According to PBE0-D3(BJ)//ωB97X-D3(BJ), gaseous MoOCl(NMe2) (name: chloro(dimethylamido)oxomolybdenum) (remark: the singlet is spin-contaminated, so the true gap may differ much; a ground state's spin is unsure) has an E_el(S = 0) − E_el(S = 1) of 0.14 eV.
According to transition-state theory on r²SCAN+rVV10 with RPBE's prefactor, Cu/Co(0001) (single adatom, B step, triangular microfacet) (remark: this method missed its lab check on barriers) has a single-path hop rate of a step-attached adatom along the step foot at 25 °C of 1.2e+08 s⁻¹, a single-path hop rate of a step-attached adatom along the step foot at 100 °C of 8.3e+08 s⁻¹, a single-path hop rate of a step-attached adatom along the step foot at 250 °C of 7.5e+09 s⁻¹ and a single-path hop rate of a step-attached adatom along the step foot at 400 °C of 2.5e+10 s⁻¹.
At the DFT (r2SCAN) level, O trapped at a vacancy of Si in Ni3Si in Pm-3m (O next to 4 Ni, including the vacancy's formation, O taken from O2 gas, removed Si referred to the pure element) (remark: not checked against measurements) shows an energy of solution ΔE_sol (ZPE not included) of 3.27 eV and a ZPE-corrected solution energy of 3.29 eV.
According to ωB97M-V//ωB97X-D3(BJ), gaseous RuI(CO)4 (name: tetracarbonyliodoruthenium) (remark: not checked against measurements) has a vertical ionization energy of 7.69 eV, an adiabatic ionization energy (AIE) of 7.45 eV and an adiabatic EA of 2.68 eV.
According to r²SCAN+rVV10, Cl atom adsorbed on the clean Ni(111) surface (1.20 adsorbates per nm²) (remark: this method missed its lab check) has an adsorption energy (negative if bound) of -3.91 eV and an adsorption energy relative to ½ Cl2 of -2.60 eV.
According to r²SCAN+rVV10, the reaction C3H7O* + H* → iPrOH at a full inhibitor layer of isopropanol (bound by iPrOH + OH* → C3H7O* + H2O; 3.6 per nm²) on amorphous Al2O3 with 7.2×10¹⁴ OH/cm² (surface cell area 1.11 nm²) (remark: one patch of a glass that a learned potential made; the slab has a lower form) has a Bader net atomic charge of the reacting Al at the saddle point of 2.58 e and a Bader net atomic charge of the reacting H at the saddle point of 0.62 e.
According to optB88-vdW//rev-vdW-DF2, *CH3CH2OH + *Cl → *CH3CH2O + *HCl on Rh(111) (remark: not checked against measurements) has an energy change of the surface reaction, each species adsorbed on its own of 1.24 eV.
At the hybrid DFT (HSE06) level, an oxygen interstitial (O_i) in IGZO in P2/m (cation-ordered structure, lowest-energy configuration for each charge state) (remark: not checked against measurements) shows a relaxation volume for q = -2, E_F at the VBM of 6.0 Å3, a V_rel (q = -2, E_F = CBM) of -1.4 Å3, a formation energy shift per percent of tensile biaxial (001) strain, q = -2, at E_F = E_V of -273 meV/% and a dE_f/dε (uniaxial stress ∥ [100], tensile ε > 0, q = -2, E_F = E_VBM) of -60 meV/%.
At the r²SCAN+rVV10 level, the polar Pca2₁ phase of Hf0.5Zr0.5O2 with 6.25 cat.% Eu and compensating vacancies on 1.56% of O sites (fully relaxed (zero stress), one Hf15Zr15Eu2O63 SQS realization, single ferroelectric domain, Voigt axes 1 ∥ long lattice vector and 3 ∥ P counted from fluorite) (remark: not checked against measurements) shows a piezoelectric strain constant d33 of -2.8 pm/V, a piezoelectric strain constant d31 of -1.8 pm/V, a piezoelectric strain constant d32 of -2.9 pm/V, a piezoelectric strain constant d15 of -2.5 pm/V, a piezoelectric strain constant d24 of 7.5 pm/V and an effective piezoelectric coefficient d33,f of a clamped film along c of -4.29 pm/V.
At the CCSD(T)//PBE0-D3(BJ) level, the gas-phase reaction Co(MeCp)(C2H4)2 → Co(MeCp)(C2H4) + C2H4 (remark: a large T1 diagnostic) shows an enthalpy of bond dissociation at 298 K of 119.9 kJ mol⁻¹.
At the ωB97M-V/SMD//B3LYP-D4 level, the second transition state in the aqueous cleavage of the Si-C bond of SiF-CH2 at a corner of the cage Si4(CH2)6, whose other corners bear H (a cluster model of SiC) by water (3 further explicit waters, in pure water, associative path; at this point: 2 H transfers) shows a Wiberg index of the scissile Si–C bond to the leaving group of 0.66, an IAO partial charge of the central Si of 1.58 e and an IAO-derived partial atomic charge on the C being displaced of -1.11 e.
At the r²SCAN+rVV10 level, the reaction O-H* + O-ZnEt* → (O)2Zn* + C2H6 (later ligand exchange; following O-H* + ZnEt2 → O-ZnEt* + C2H6; the grafted Zn is bonded to one O and one OH of the surface) on hydroxylated monoclinic HfO2(-111), with 2.3 terminal OH and 2.3 bridging OH per nm² (1.31 nm² cell) (remark: not checked against measurements) shows a net reaction energy to the desorbed, separated products of 1.24 eV, a ΔE_rxn (separated products, best site found) of 1.15 eV, a ΔE_rxn (adsorbed products, before desorption) of 0.80 eV and a ΔE_des of the gaseous product of 0.44 eV.